Simulation summary

α-cristobalite SiO<sub>2</sub>(101) with a single-silanol density of 4.9 nm⁻², reaction B-O-H* + ZnEt2 → B-O-ZnEt* + C2H6 (next cycle's ligand exchange; following O-H* + BCl3 → O-BCl2* + HCl and then O-BCl2* + H2O → O-BCl(OH)* + HCl and then O-BCl(OH)* + H2O → O-B(OH)2* + HCl; the grafted B is bonded to one O of the surface), in-plane supercell area of 1.63 nm²
functional: r2SCAN+rVV10
ZPE correction to the activation energy relative to the adsorbed state: -0.11 eV
ΔZPE (separated reactants → transition state): -0.07 eV
zero-point correction to the adsorption energy of the unreacted molecule: 0.04 eV
ΔZPE (separated reactants → separated products): 0.01 eV